- Zr₄TiN₅(3 1 0) surface (I4/m, No. 87): DFT-r2SCAN surface formation energy 1.53 J m⁻²
- La₂Te₂S (Cmc2₁, No. 36): r²SCAN+rVV10 crystallographic density D_x 5.66 g/cm^3, energy above the convex hull of competing phases 41 meV atom⁻¹, energy of cohesion 5.38 eV per atom
- MnPt₅ (Cmmm, No. 65): DFT-r2SCAN elastic shear modulus 85 GPa, E 228 GPa
- Zn₁₂Ti₂₃SiO₆₀ (Cm, No. 8), nonmagnetic calculation: DFT-r2SCAN crystallographic density D_x 3.78 g/cm^3, energy of cohesion 5.91 eV per atom